Calculated properties

HSE06 gives CaWO4 in P2/c a theoretical band gap of 5.07 eV.
PBEsol predicts that CNTa2Ti2 in No. 44 has a phonon-limited resistivity at 300 K of 51.7 μΩ cm.
optB88-vdW predicts that Cd3HgTl4Cl4 in I-42m has a theoretical band gap of 0.00 eV.
PBEsol gives HfO8Sn3 in No. 47 a lowest optical phonon at the zone centre (negative if imaginary) of 68.19 cm⁻¹, a mean lattice thermal conductivity at 300 K of 26.68 W/(m K) and a mean lattice thermal conductivity at 300 K with a single isotope of each element of 27.45 W/(m K).
r2SCAN+D4 gives MgTe2Zn in No. 115 (remark: without LO-TO splitting) a highest zone-center phonon frequency of 305 cm-1.
SevenNet-0+D3(BJ) (machine-learned potential) gives AsF4O4Sb3 in No. 1 a volume of 16.2 Å³/atom.
r2SCAN-L gives LiRh2Ge in Fm-3m (on the lattice of LiCu2Ge) a density of states within about 0.2 eV of the Fermi level of 0.263 states/eV per atom and a mean Fermi velocity of 8.208 10⁵ m/s.
GW (G0W0 from r2SCAN) gives FScSe in No. 12 (+0.75% equibiaxial strain in (001)) a theoretical band gap of 3.32 eV.
PBEsol predicts that HfLa2O5 in No. 15 has a volume of 14.9 Å³/atom.
PBEsol predicts that NbTiZn2 in No. 123 (uniaxially strained by -2% along [100]) has a theoretical band gap of 0.00 eV.
LDA gives S3Se3Sn2Zr in No. 156 (uniaxially strained by +1.5% along [11-20], zero transverse strain) an energy relative to the unstrained cell of 1.856 meV/atom and a uniaxial stress, positive in tension of 1.783 GPa.
PET-OMat-S (machine-learned potential) predicts that GaIn2P2Sb in No. 119 has a bulk modulus of 52 GPa.